DFT results

Calculations on magnesium diffusing by the vacancy mechanism in Os (space group P63/mmc, #194) (substituting for Os, as a complex with a vacant Os site) with optB86b-vdW on r2SCAN geometries (remark: the same calculation in r2SCAN missed its lab check on differences between solutes) yield an activation energy for diffusion including vacancy formation, thermal equilibrium vacancies of 6.03 eV and an Ea for diffusion at constant cv of 2.72 eV. Calculations on Y migration by the vacancy mechanism in Cu (space group Fm-3m) (on Cu's site, paired with a vacancy of Cu) with RPBE on r2SCAN geometries (remark: the same calculation in r2SCAN missed its lab check on differences between solutes) yield an activation energy for diffusion including vacancy formation, thermal equilibrium vacancies of 1.08 eV and an Ea for diffusion at constant cv of 0.12 eV. Calculations on V migration by the vacancy mechanism in Ru2Al3 (space group I4/mmm) (on Ru's site, paired with a vacancy of Ru, rich limits set by the pure elements or spontaneous vacancies, ignoring other compounds) with r2SCAN (remark: this method missed its lab check; an upper bound; diffusion in real samples may be far faster) yield a Ru-rich activation energy for diffusion via equilibrium vacancies of 5.61 eV and an Al-rich activation energy for diffusion via equilibrium vacancies of 3.70 eV. Calculations on palladium vacancy hopping in Pd2Si (space group P-62m, #189) (self-diffusion, μ limits set by elemental reference phases or by vacancy formation energy reaching zero, no competing compounds included) with r2SCAN (remark: this method missed its lab check; diffusion in real samples may be far faster) yield a Pd-rich activation energy for diffusion via equilibrium vacancies of 2.47 eV and a Si-rich activation energy for diffusion via equilibrium vacancies of 1.44 eV. Calculations on La migration by the vacancy mechanism in Hf (space group P63/mmc) (on Hf's site, paired with a vacancy of Hf) with PBEsol on r2SCAN geometries (remark: the same calculation in r2SCAN missed its lab check on differences between solutes) yield an activation energy for diffusion including vacancy formation, thermal equilibrium vacancies of 2.98 eV and an Ea for diffusion at constant cv of 0.63 eV. Calculations on platinum diffusing by the vacancy mechanism in CuAl2 (space group I4/mcm, #140) (Pt on an Al site next to an Al vacancy, the lowest-energy complex having Pt shifted to Cu's site, μ limits set by elemental references or spontaneous vacancies, other phases excluded) with optB86b-vdW on r2SCAN geometries (remark: the same calculation in r2SCAN missed its lab check; diffusion in real samples may be far faster) yield a Cu-rich activation energy for diffusion via equilibrium vacancies of 1.66 eV and an Al-rich activation energy for diffusion via equilibrium vacancies of 1.90 eV. Calculations on yttrium diffusing by the vacancy mechanism in Re (space group P63/mmc, #194) (substituting for Re, as a complex with a vacant Re site) with r2SCAN (remark: this method missed its lab check on differences between solutes; may not be converged with the cell's size) yield an activation energy for diffusion including vacancy formation, thermal equilibrium vacancies of 3.97 eV and an Ea for diffusion at constant cv of 0.72 eV. With PBEsol on r2SCAN geometries, we obtain for magnesium diffusing by the vacancy mechanism in ZrC (space group Fm-3m, #225) (substitutional on the Zr site, paired with a Zr vacancy, chemical potentials limited by the elemental phases or spontaneous vacancy formation, competing compounds neglected) (remark: the same calculation in r2SCAN missed its lab check; a lower path may be missing; diffusion in real samples may be far faster) a Zr-rich activation energy for diffusion via equilibrium vacancies of 11.18 eV and a C-rich activation energy for diffusion via equilibrium vacancies of 10.21 eV.